Calculated properties

Formula, Symmetry, System, Theory, Remark, Result
cubic TiRu, "Pm-3m, No. 221", in the unit cell of ScRu, GGA-PBEsol, -, average DOS within approximately ±0.2 eV of the Fermi level 0.262 states/eV per atom; ⟨v_F⟩ 6.431 10⁵ m/s
MoSeTe, -, 2D sheet, HSE06@PBE, -, calculated VBM–CBM gap 1.6 eV
BaSrTi2O6, P4/mmm, P4/mmm order with 67% unlike pairs, HSE, doubtful: it includes the strain energy of another functional's geometry, energy relative to the Fm-3m ordering -3.232 meV/atom
hexagonal CrFeB4, "P-6m2, No. 187", -, GGA-PBEsol, -, formation energy from the elements -0.3 eV atom⁻¹
WTiO4, P-421m, +4.5% biaxial strain in the (001) plane, CHGNet 0.3.0 (machine-learned potential), doubtful: it relaxed to a cell whose proportions differ from the given one's by over 8%, volume 12 A^3/atom
tetragonal SrCaPCl, "P4/mmm, No. 123", -, PET-MAD-S 1.6 (machine-learned potential), -, formation energy from the elements -1.9 eV atom⁻¹
orthorhombic MnFe2Pt4Ni5, "Pmm2, No. 25", -, LDA, -, first-shell Fe bond distance (max.) 2.665 Å
tetragonal copper(II) selenide, "P4_2/mmc, No. 131", -, AM05+U, -, average DOS within approximately ±0.2 eV of the Fermi level 0.336 states/eV per atom; ⟨v_F⟩ 8.327 10⁵ m/s